| Compound | Space group | Case | Theory | Remark | Result |
|---|---|---|---|---|---|
| low quartz (O2Si) | - | carbon-zirconium pair (C_O–Zr_Si), charge +1, spin 1/2, about C1 symmetry, nucleus: Si with 4 O at 1.59 to 1.65 Å, 2.73 Å from the atom with the most spin | DD-PBE0 on HSE06 geometries | a lower, rearranged state exists | spin-up minus spin-down electron count in the atom's Voronoi cell 0.006 electrons |
| N3≡Ga• + NH2 near the polar-face Si3N4/Al0.25Ga0.75N interface | - | 0.6 Å into Al0.25Ga0.75N from its metal-face (0001) plane, which forms interface 1 with Si3N4 | HSE06 | one site in one model; the passivant also bonds to other atoms; its depth differs with its charge; this method missed its lab check | A_iso(14N) of the atom with the highest spin population, q = +1 24.6 MHz |
| m-HfO2 | - | niobium-fluorine pair (Nb_Hf–F_i), charge -1, spin 1/2, about C1 symmetry, nucleus: Nb with 7 O at 2.02 to 2.35 Å and 1 F at 2.50 Å, part of the defect and with the most spin | HSE06 | transition-metal guests' couplings missed their lab check; much of the isotropic part may be the PAW potential's error; the PAW potential put a test molecule's isotropic part far off; the orbital term is left out, and may be large | ⁹³Nb HFC principal value (smallest in magnitude) -115 MHz; ⁹³Nb HFC principal value (middle in magnitude) -289 MHz; largest-magnitude principal value of the ⁹³Nb hyperfine tensor -484 MHz; core-polarisation contribution to A_iso(⁹³Nb) -50.4 MHz |
| HCOOH* fragmentation step giving HCO* + OH* on an Ir(100) slab | - | - | harmonic transition-state theory on rev-vdW-DF2 | this method missed its lab check on barriers | log10 k_fwd (s⁻¹) at 200 °C 9.6; log10 k_fwd (s⁻¹) at 300 °C 9.9; log10 k_fwd (s⁻¹) at 400 °C 10.2; log10 kb (s⁻¹ per site, unit coverages) at 300 °C 4.6; log10 of the reactive sticking coefficient at 300 °C -0.1 |
| the aqueous oxidation of the Si-C bond of Si(OH)F2-CH2SiH3 (a cluster model of SiC or SiCO) by peracetic acid | - | 3 further explicit waters, etchant at 1 mol/L, multistep oxidation | PBE0-D3(BJ)/SMD//B3LYP-D4 | this method missed its lab check; in ωB97M-V/SMD it lies below a neighboring minimum, so is no barrier from that side | Gibbs free energy of the first transition state (Si-O bond formation and H transfer) relative to the separated reactants at 25 °C 49.4 kJ mol⁻¹ |
| amorphous oxide of Ga and Zn in the atomic ratio 5:1 | - | Zn atom (bonded to 3 O; to 4 O without the defect; 1.59 Å from the defect) at an O vacancy (charge 0; the missing O was bonded to 2 Ga and 1 Zn; nearest metals Zn at 1.6 Å, Ga at 1.7 Å, Ga at 1.7 Å, Ga at 3.2 Å and Ga at 3.7 Å) | r2SCAN | such values missed their lab check; a learned potential made the glass | ⁶⁷Zn C_Q 22.5 MHz; asymmetry ηQ of the quadrupole coupling tensor 0.58 |
| am-Ga2O3 | - | Ga atom (with a share of the trapped electrons; neighbours O at 1.87, 1.87 and 1.92 Å; nearest metal Ga at 2.33 Å; 2.49 Å from the defect) at interstitial H (charge -1; as a hydroxyl; nearest metals Ga at 2.5 Å, Ga at 2.5 Å, Ga at 2.8 Å, Ga at 2.9 Å and Ga at 3.1 Å) | HSE06 on r²SCAN geometries | such values missed their lab check; a learned potential made the glass; metals trap two of the electrons | ⁷¹Ga quadrupole coupling constant (C_Q) -25.2 MHz; asymmetry ηQ of the quadrupole coupling tensor 0.37 |
| an O dangling bond (backed by two Hf) with added H near the interface of amorphous HfO2 on monolayer WS2 | - | 1.2 Å into the amorphous HfO2 from interface 1 | HISS | one site in one model; a lower structure may be missing; not checked against measurements | passivation reaction energy (negative = exothermic) with H2 molecules as the reservoir, EF at mid-gap of monolayer WS2 -1.70 eV |
| SiHCl3(ads) → SiHCl2(ads) + Cl(ads) on Si-terminated NbSi2(10-12), N(CH3)2-precovered at 3.9 nm⁻² | - | 1.53 nm² surface supercell | rev-vdW-DF2 | the barrier may be too low, as DFT didn't follow the whole path | TS Si···Cl distance (bond cleavage) 2.64 angstrom; imaginary frequency of the transition state (magnitude, rigid slab) 131 cm-1; net atomic Bader charges summed over the adsorbate in the transition state -0.69 e; ZPE correction to the forward barrier -0.06 eV |
| RuSi | Pm-3m, no. 221 | shear plane (123), shear direction [11-1], remaining stresses zero | r2SCAN | past the first instability in r2SCAN | E_strain at shear strain γ = 14% 96.3 meV per atom; E_strain at shear strain γ = 17.5% 143.1 meV per atom; E_strain at shear strain γ = 21% 193.0 meV per atom; E_strain at shear strain γ = 24.5% 244.4 meV per atom; E_strain at shear strain γ = 28% 295.2 meV per atom |
| N diffusion along the coincidence interface of Ru(0001) with O-terminated α-quartz SiO2(0001) | - | near-coincidence 13:4 cell, rotated through 13.9°, SiO2 layer under -0.9% and -0.9% in-plane strain | PBEsol | the same calculation in r2SCAN missed its lab check; an idealized interface; some host atoms leave their sites in the lowest form | solute segregation energy from the preferred site in bulk ruthenium (negative for binding) -1.95 eV |
| amorphous In-Ga-Zn oxide (In:Ga:Zn = 1:3:6) | - | Zn atom (bonded to 5 O at 1.96 to 2.28 Å), defect-free, quenched sample 6 | r²SCAN with semicore states | such values missed their lab check; a learned potential made the glass; the sign means little, as η is near 1 | ⁶⁷Zn C_Q 15.4 MHz |
| GB diffusion of Pd in the Σ5 (310)[001] symmetric tilt GB of fcc Rh | - | - | PBEsol | the same calculation in r2SCAN missed its lab check | activation energy for migration of the Pd–vacancy pair on Rh sites along [001] 1.22 eV; activation energy for migration of the Pd–vacancy pair on Rh sites along [1-30] 1.23 eV |
| alpha-Al2O3 | - | chlorine-silicon pair (Cl_O–Si_Al), charge +1, spin 1/2, about C1 symmetry, nucleus: O with 3 Al at 1.81 to 1.92 Å, 2.46 Å from the atom with the most spin | PBEsol on HSE06 geometries | this charge is never the stable one | a_iso(¹⁷O) -42.9 MHz; anisotropic ¹⁷O hyperfine coupling constant b (A∥ = a + 2b) -7.97 MHz; nuclear quadrupole coupling constant of ¹⁷O 2.58 MHz; spin-up minus spin-down electron count in the atom's Voronoi cell 0.064 electrons |
| BH2F* → BH2* + F* on Pt(111) | - | - | optB88-vdW//rev-vdW-DF2 | the same calculation in rev-vdW-DF2 missed its lab check; only an estimate, as no saddle converged; a reactant or product has no intact minimum | transition-state energy referenced to the vapour-phase reactant -0.09 eV |
| short-circuited Ru(0001)/wurtzite AlN(0001)/Ru(0001) capacitor | - | 8 cation planes thick, hcp Ru strained to fit the film, abrupt single-domain model, with 2/3 N added for each outermost cation at its top interface, at the bottom electrode | RPBE on r²SCAN+rVV10 geometries | the same calculation in r2SCAN+rVV10 missed its lab check; includes any change in the interface's bonding | change in the interfacial barrier EC − EF on ferroelectric switching (P away from minus toward the electrode) -0.07 eV |
| O vacancy near the interface of SiO2 on both polar faces of 4H-SiC | - | 3.5 Å into the amorphous SiO2 from interface 1, the Si face, (0001), of 4H-SiC against SiO2, total charge +1, reaction: Si-H-Si → Si-Si + H on a nearby anion | r²SCAN + harmonic transition-state theory | one path at one site in one model; only H's modes are counted; no tunnelling; not checked against measurements | ratio of forward rate constants for H and D, kf(H)/kf(D), at 125 °C 1.7; ratio of forward rate constants for H and D, kf(H)/kf(D), at 400 °C 1.5 |
| [Zn(C5H7O2)2(H2O)2] dissolved in water | - | octahedral, singlet, ligand bound by 4 carbonyl O; ligand, in any protonation state: acetylacetonate | ωB97M-V/SMD//B3LYP-D4 with 12 explicit outer waters | - | combined IAO charge of all outer-sphere H2O molecules -0.11 e |
| a free-standing (-111) film of 6 cation layers cut from monoclinic (P21/c) Hf0.5Zr0.5O2 | - | Hf and Zr in alternate planes, bare, doped with 1 Sr for Hf and 1 O vacancy per 44 Å² cell, dopants in the outermost cation layer | r²SCAN+rVV10 | not checked against measurements | mean Δ bond vector, doped vs undoped, in cation layer 1 from the dopant-side face 0.48 angstrom; mean Δ bond vector, doped vs undoped, in cation layer 2 from the dopant-side face 0.08 angstrom; mean Δ bond vector, doped vs undoped, in cation layer 3 from the dopant-side face 0.02 angstrom; mean Δ bond vector, doped vs undoped, in cation layer 4 from the dopant-side face 0.01 angstrom; mean Δ bond vector, doped vs undoped, in cation layer 5 from the dopant-side face 0.00 angstrom; mean Δ bond vector, doped vs undoped, in cation layer 6 from the dopant-side face 0.00 angstrom |
| 4H-CSi | - | titanium-fluorine pair (Ti_Si–F_i), 4H polytype, charge 0, spin 1/2, on the quasi-cubic site of Si, about Cs symmetry, nucleus: C with 4 Si at 1.86 to 1.89 Å, 3.86 Å from the atom with the most spin, mean of 2 alike | r²SCAN on HSE06 geometries | this charge is never the stable one; in a test radical the isotropic part was over 25% off the all-electron value | A_iso(¹³C) 20.0 MHz; ¹³C anisotropic hyperfine parameter b (A∥ = a + 2b) 0.79 MHz |
| surface obtained by adding 4.8 N atoms per nm² to bare Mo(110) | - | recoil ejection of Mo from the surface, Mo given 10.45 eV along the outward surface normal, 10 Mo-Mo and 2 Mo-N bonds to the rest of the surface, Δz = 0.94 Å below the highest atom, 0.84 nm² cell, 0 K, single run | r²SCAN molecular dynamics | - | atomic-sphere magnetic moment of the Mo at t = 109.38 fs 4.17 μB; atomic-sphere magnetic moment of the Mo at t = 140.26 fs 4.43 μB; atomic-sphere magnetic moment of the Mo at t = 182.36 fs 4.49 μB; atomic-sphere magnetic moment of the Mo at t = 241.31 fs 4.55 μB |
| V_N–S complex near the Al2O3/GaN(0001) interface | - | 1.5 Å inside GaN from interface 1, Al2O3/GaN on the (0001) Ga face | HISS | one site in one model; its depth differs with its charge; not checked against measurements | binding energy of S relative to a free S atom (positive if bound), charge state -1 before and after binding 2.85 eV |
| hydroxylated wurtzite ZnO(10-10) slab with surface densities of 3.0 terminal OH, 3.0 bridging OH and 3.0 H2O per nm² | - | reacted HCOOH (split into CHO2 (on Zn) and H (on O)), 0.75 nm⁻² coverage | r²SCAN on r²SCAN+rVV10 geometries | other products may be lower | adsorption-induced vacuum level shift ΔE_vac (relative to the surface without adsorbate) 0.08 eV |
| Ru | P63/mmc | ordered alloy with Ir on 1 of 16 Ru sites, neutral Ru15Ir cell of symmetry P-6m2, in tension along [0001], other stresses relaxed | PBEsol | - | σ_true at 15% tensile strain 45.3 GPa |
| AlN(10-10), with one NH2 on each top Al and one H on each top N | - | etch step *Al + *NH + HF(g) + HF(g) → *Al-F + *NH-H + HF(g) (HF splitting its H-F bond over Al and NH, with a second HF as the proton's relay), 0.93 nm² cell | r²SCAN+rVV10 | other bonds change too | ZPE(separated products) − ZPE(separated reactants) 0.15 eV |
| near-interface O vacancy in a-SiO2/β-Ga2O3(010) | - | site in the amorphous SiO2 film, 5.8 Å off interface 1, CN = 2 (Si) | HISS | one site in one model; a metastable level in HSE06; the same calculation in HSE06 missed its lab check | ε(+1/0) − E_VBM(β-Ga2O3) 2.47 eV |
| germanium (100) surface in the 2×1 reconstruction with one hydrogen atom bonded to each dimer atom | - | Si atom (in C4H12NSi; bonded to 2 H and N, and to Ge of the surface) of the adsorbed product of the step Ge-H* + SiH2(NEt2)2 → Ge-SiH2(NEt2)* + HNEt2, 0.78 nm⁻² coverage | HSE06 ΔSCF on r²SCAN+rVV10 geometries | not checked against measurements; the product may have lower forms | ΔEB Si 2p3/2 relative to SiH2(NEt2)2 in the gas phase, Si with 2 H and 2 N neighbours -1.21 eV |
| AlAs(110) surface without adsorbates | - | neutral In atom on Al's site, surface cell area 1.36 nm² | rev-vdW-DF2//r²SCAN+rVV10 | r2SCAN+rVV10 missed its lab check | surface segregation energy referenced to layer 6, negative if favored -0.39 eV; energy change on moving the atom from the sixth layer to the second layer -0.08 eV; E(layer 3) − E(layer 6) -0.03 eV; energy of the atom in the fourth layer relative to the sixth layer 0.00 eV |
| single layer of SnS-type SnSiSSe with Si and S in the upper sublayer and Sn and Se in the lower sublayer | - | relaxed from a polar initial structure | HSE06 on r²SCAN+rVV10 geometries | not checked against measurements; another form is lower than the polar one | absolute Γ-point VBM position (referenced to the vacuum above) -5.910 eV; CB edge position (Y point) vs. top vacuum level -4.656 eV |
| α-OSn | - | hydrogen interstitial defect (H_i), charge +1, C1 but nearly Cs symmetry, local vibrational mode: the highest of 3, mainly a stretch of O-H | r2SCAN | the structure may be metastable in r2SCAN; the neighbours' giving way would lower it by roughly 2% | v = 0 → 1 transition wavenumber in this mode's one-dimensional anharmonic potential 2984 cm-1; first overtone ν02 (anharmonic) 5635 cm-1; ν_anh(0→1) with D replacing H 2234 cm-1; ν(H)/ν(D) (anharmonic) 1.335; relative anharmonic shift from the harmonic wavenumber -8.9 % |
| [RuO(C3H2O4)(H2O)3] dissolved in water | - | octahedral, triplet, ligand bound by 2 carboxyl O; ligand, in any protonation state: malonate | ωB97M-V/SMD//B3LYP-D4 with no outer waters | - | WBI(Ru–O_carboxyl) 0.46; Wiberg index of the ruthenium–oxo bond 1.63; lowest Wiberg index between ruthenium and an aqua ligand 0.18; max Wiberg BO for Ru–aqua bonds 0.28 |
| C54 TiSi2 with Co substituted on Si sites at the (101) twin boundary | - | 1 solute atom per 0.80 nm², axes chosen with a < b < c | RPBE | not checked against measurements | solute-induced change in the work of separation per solute atom in the Rice-Wang model, solute staying where cleavage leaves it (negative = embrittling) -0.57 eV |